Simulation summary

We ran r2SCAN meta-GGA on substitutional Pt on the Co site (4-fold site) in Hf2Co12Si7 in P-6 (1 in 24) and found that its calculated gap between filled and empty levels is 0.000 eV.
When O substituting for N (site 4 of 4) in Ta7NbN8 in C2 (1 in 24) is calculated with SG4, the calculated gap between filled and empty levels is 0.000 eV.
When Ti substituting for Mo in wolframite-type MgMoO4 in P2/c (1 in 4) is calculated with MN15, the calculated gap between filled and empty levels is 4.319 eV, the net spin moment of the cell is 2 μB and the largest spin moment on one atom is 0.715 μB.
When substitutional P on the Ge site (site 1 of 5) in Ge13Si in R3 (7.69% P) is calculated with GGA-PBEsol, the calculated gap between filled and empty levels is 0.000 eV.
When substitutional Sb on the vanadium site in SrVO3 in P2_1/m (1 in 6) is calculated with HSEsol, the calculated gap between filled and empty levels is 1.471 eV, the net spin moment of the cell is 4 μB and the largest spin moment on one atom is 0.785 μB.
We ran r2SCAN meta-GGA on neutral O at an interstitial site in In4As3Sb in P1 (32-atom cell) and found that its calculated gap between filled and empty levels is 0.055 eV.
When a neutral Sb vacancy (site 3 of 5) in Ga3Al3PSb5 in Pmm2 (24-atom cell) is calculated with LAK, the calculated gap between filled and empty levels is 0.000 eV.
When substitutional Ge on the In site (site 4 of 6) in In6AlSb7 in Cm (1 in 18) is calculated with DFT-LDA, the calculated gap between filled and empty levels is 0.000 eV.
When substitutional Pb on the In site (site 2 of 3) in Sc5In3N8 in P4mm (16.7% Pb) is calculated with TASK, the calculated gap between filled and empty levels is 0.000 eV.
When Pb substituting for In (site 2 of 4) in In4Ga2AsSb5 in P3m1 (1 in 12) is calculated with HSE06 hybrid DFT, the calculated gap between filled and empty levels is 0.000 eV.
We ran TM on Cl substituting for Se (site 1 of 2) in Cd2HgSeTe2 in P3m1 (1 in 6) and found that its calculated gap between filled and empty levels is 0.000 eV.
When In6Ga2P3As5 in P1 is calculated with optB88-vdW, the calculated gap between filled and empty levels is 0.077 eV.